First-principles data

ScCu14Al (space group Pmm2); DFT-r2SCAN; net spin moment 0.0 Bohr magnetons per atom
CaZnAsF (space group P4/nmm); DFT-HSE06; computed band gap Eg 1.9 eV
trigonal O17 Si9 (space group P31); DFT-HSE06; computed band gap Eg 3.5 eV
tetragonal Al2 Sr1 Te4 (space group I422), Sb substitutional on Te (Sb_Te); the study of a defect (r2SCAN, against HSE06's band edges); formation energy of the defect with the Fermi level at mid-gap, under growth conditions that favour it 1.20 eV
hexagonal Be4 Co1 Cu1 O6 (space group P63/mmc); r2SCAN+U; computed Eg (direct) 3.03 eV
orthorhombic rhodium monogermanide (RhGe) (space group Pnma), (111) surface; DFT-r2SCAN; surface energy 1.6 J m⁻²
tetragonal Al1 Au2 Si1 Th1 (space group P4/nmm); DFT-r2SCAN; mean atomic volume 20 A^3/atom
rhombohedral Ge1 In1 Te1 (space group R-3m), neutral vacancy on the Te sublattice (V_Te); r2SCAN+rVV10; net moment change per monovacancy (ΔM_vac) 0.00 μB
rhombohedral ordered ReTe1.25S0.75 (space group R3m); r2SCAN+rVV10; formation energy -0.3 eV atom⁻¹
monoclinic Pd5 Si2 (space group C2/c); DFT-r2SCAN; elongation of the Wulff shape 1.08; equilibrium morphology flatness 1.02; relative area of the most exposed facet family in the Wulff construction 17 %; surface energy weighted by Wulff facet area fractions 1.46 J m⁻²; formation energy ΔEf for a 5 nm crystallite -0.433 eV atom⁻¹; Wulff crystal sphericity 0.96
rhombohedral Ba7 Bi3 K1 Te3 (space group R3); r2SCAN+rVV10; incompressibility 27 GPa
tetragonal Ni1 Si1 Zn1 (space group P4/nmm); DFT-r2SCAN; computed band gap Eg 0.0 eV
trigonal In1 Li2 (space group P-3m1); DFT-r2SCAN; formation energy -0.3 eV atom⁻¹
triclinic Ag1 B16 Bi8 O48 Sc7 (space group P1); r2SCANh; net spin moment 0.0 Bohr magnetons per atom
triclinic Li11 O16 Ti5 (space group P-1); DFT-r2SCAN; elastic shear modulus 73 GPa; E-modulus 180 GPa
rhombohedral Ag16 O48 Pd1 Ta14 W1 (space group R-3), (11-20) surface; DFT-r2SCAN (remark: may be polar); surface energy 1.2 J m⁻²